Computed values

a proton bound to O at the 180° domain wall on (11-20) in R3c LiTaO3, the Y wall, charge +1, defect at (0.25, 0.625, 0.875) of the non-polar parent's rhombohedral cell, one defect per 81 Å² of wall by PBEsol on r2SCAN+rVV10 geometries (remark: not checked against measurements; uncorrected for its images' field, which can attract the wall) => barrier for the wall to step through the defect (easier direction) 0.044 eV, barrier for the wall to step through the defect (harder direction) 0.056 eV, highest overall climb for the wall to pass the defect (easier direction) 0.663 eV, highest overall climb for the wall to pass the defect (harder direction) 0.681 eV
wurtzite AlN with Ti replacing Al at the 180° domain wall on (11-20), the armchair inversion boundary, charge +1, one defect per 107 Å² of wall, wall moving held flat by PBEsol on r2SCAN+rVV10 geometries (remark: not checked against measurements; uncorrected for its images' field, which can attract the wall) => barrier for the wall to step through the defect (easier direction) 1.650 eV, barrier for the wall to step through the defect (harder direction) 1.650 eV, highest overall climb for the wall to pass the defect (easier direction) 1.968 eV, highest overall climb for the wall to pass the defect (harder direction) 1.968 eV
P in place of N at the 180° domain wall on (11-20) in wurtzite AlN, the armchair inversion boundary, charge 0, one defect per 107 Å² of wall, wall moving held flat by HSE06 on r2SCAN+rVV10 geometries (remark: not checked against measurements) => barrier for the wall to step through the defect (easier direction) 1.824 eV, barrier for the wall to step through the defect (harder direction) 1.824 eV, highest overall climb for the wall to pass the defect (easier direction) 2.217 eV, highest overall climb for the wall to pass the defect (harder direction) 2.217 eV, barrier for the same area of wall without the defect 2.017 eV
wurtzite AlN with B replacing Al at the 180° domain wall on (21-30), an IDB* with a kink every 2½ cells, whose step moves those kinks, charge 0, one defect per 82 Å² of wall by HSE06 on r2SCAN+rVV10 geometries (remark: not checked against measurements) => barrier for the wall to step through the defect (easier direction) 0.742 eV, barrier for the wall to step through the defect (harder direction) 0.746 eV, highest overall climb for the wall to pass the defect (easier direction) 1.234 eV, highest overall climb for the wall to pass the defect (harder direction) 1.235 eV, barrier for the same area of wall without the defect 1.011 eV
Ba vacancy at the 180° domain wall on (100) in tetragonal BaTiO3, with a and b clamped to SrTiO3, charge -2, defect at (0, 0, 0) of the non-polar parent's cell, one defect per 65 Å² of wall, wall moving held flat by r2SCAN on r2SCAN+rVV10 geometries (remark: not checked against measurements; uncorrected for its images' field, which can attract the wall) => barrier for the wall to step through the defect (easier direction) 0.384 eV, barrier for the wall to step through the defect (harder direction) 0.399 eV, highest overall climb for the wall to pass the defect (easier direction) 0.399 eV, highest overall climb for the wall to pass the defect (harder direction) 0.399 eV
Y-doped 180° (010) domain wall (Y on the Hf site) in the polar orthorhombic Pca2_1 phase of Hf0.5Zr0.5O2, with the tetragonal pattern kept and the polar layers in register, cations ordered in planes that alternate along c, at -2% biaxial strain across the polar axis, charge -1, defect at (0, 0, 0) of the non-polar parent's cell, one defect per 53 Å² of wall, wall moving with oxygen staying in its cation tetrahedron by LDA on r2SCAN+rVV10 geometries (remark: not checked against measurements; the periodic cell distorts the wall's potential step; a lower state, in which the wall leaves or distant rows reverse, isn't counted; corrected for a drift in the clean cell's energy; no true barrier, as the top lies below an end in this method; uncorrected for its images' field, which can attract the wall) => barrier for the wall to step through the defect (easier direction) -0.044 eV, barrier for the wall to step through the defect (harder direction) 0.254 eV
N-doped 180° (010) domain wall (N on the O site) in the polar orthorhombic Pca2_1 phase of Hf0.5Zr0.5O2, with the tetragonal pattern kept and the polar layers in register, cations ordered in planes that alternate along c, at -2% biaxial strain across the polar axis, charge -1, defect at (0.25, 0.75, 0.25) of the non-polar parent's cell, 3-fold O site, one defect per 53 Å² of wall, wall moving with oxygen staying in its cation tetrahedron by PBEsol on r2SCAN+rVV10 geometries (remark: not checked against measurements; the periodic cell distorts the wall's potential step; a lower state, in which the wall leaves or distant rows reverse, isn't counted; corrected for a drift in the clean cell's energy; uncorrected for its images' field, which can attract the wall) => barrier for the wall to step through the defect (easier direction) 0.006 eV, barrier for the wall to step through the defect (harder direction) 0.364 eV
La-doped 180° (010) domain wall (La on the Hf site) in the polar orthorhombic Pca2_1 phase of HfO2, with the tetragonal pattern reversed and the polar layers in register, which is locally Pbca, charge -1, defect at (0, 0, 0) of the non-polar parent's cell, one defect per 106 Å² of wall, wall moving with oxygen crossing the cation plane by HSE06 on r2SCAN+rVV10 geometries (remark: not checked against measurements; uncorrected for its images' field, which can attract the wall) => barrier for the wall to step through the defect (easier direction) 1.740 eV, barrier for the wall to step through the defect (harder direction) 1.821 eV, highest overall climb for the wall to pass the defect (easier direction) 1.827 eV, highest overall climb for the wall to pass the defect (harder direction) 1.909 eV
polar orthorhombic Pca2₁ Hf0.5Zr0.5O2 with an O vacancy at the 180° domain wall on (010), with the tetragonal pattern reversed and the polar layers in register, which is locally Pbca, cations ordered in planes that alternate along c, at +1% biaxial strain across the polar axis, charge 0, defect at (0.25, 0.75, 0.25) of the non-polar parent's cell, 3-fold O site, one defect per 53 Å² of wall, wall moving with oxygen crossing the cation plane by r2SCAN+rVV10 (remark: not checked against measurements) => barrier for the wall to step through the defect (easier direction) 0.721 eV, barrier for the wall to step through the defect (harder direction) 0.780 eV, highest overall climb for the wall to pass the defect (easier direction) 0.820 eV, highest overall climb for the wall to pass the defect (harder direction) 0.833 eV, barrier for the same area of wall without the defect 0.780 eV
Si-doped 180° (010) domain wall (Si on the Hf site) in the polar orthorhombic Pca2_1 phase of Hf0.5Zr0.5O2, with the tetragonal pattern reversed and the polar layers in register, which is locally Pbca, cations ordered in planes that alternate along c, charge 0, defect at (0, 0, 0) of the non-polar parent's cell, one defect per 53 Å² of wall, wall moving with oxygen crossing the cation plane by r2SCAN on r2SCAN+rVV10 geometries (remark: not checked against measurements) => barrier for the wall to step through the defect (easier direction) 0.395 eV, barrier for the wall to step through the defect (harder direction) 0.831 eV, highest overall climb for the wall to pass the defect (easier direction) 1.180 eV, highest overall climb for the wall to pass the defect (harder direction) 1.193 eV, barrier for the same area of wall without the defect 0.774 eV
B in place of Ga at the 180° domain wall on (21-30) in wurtzite GaN, an IDB* with a kink every 2½ cells, whose step moves those kinks, charge 0, one defect per 87 Å² of wall by PBEsol on r2SCAN+rVV10 geometries (remark: not checked against measurements) => barrier for the wall to step through the defect (easier direction) 1.041 eV, barrier for the wall to step through the defect (harder direction) 1.042 eV, highest overall climb for the wall to pass the defect (easier direction) 1.343 eV, highest overall climb for the wall to pass the defect (harder direction) 1.343 eV, barrier for the same area of wall without the defect 1.095 eV
Al_Hf–V_O pair at the 180° domain wall lying in the (010) plane of the polar o-phase (Pca2₁) of HfO2, with the tetragonal pattern reversed and the polar layers in register, which is locally Pbca, charge +1, defect at (0, 0, 0) and (0.25, -0.25, 0.25) of the non-polar parent's cell, 3-fold O site, one defect per 53 Å² of wall, wall moving with oxygen crossing the cation plane by LDA on r2SCAN+rVV10 geometries (remark: not checked against measurements; uncorrected for its images' field, which can attract the wall) => barrier for the wall to step through the defect (easier direction) 0.961 eV, barrier for the wall to step through the defect (harder direction) 1.071 eV, highest overall climb for the wall to pass the defect (easier direction) 1.115 eV, highest overall climb for the wall to pass the defect (harder direction) 1.117 eV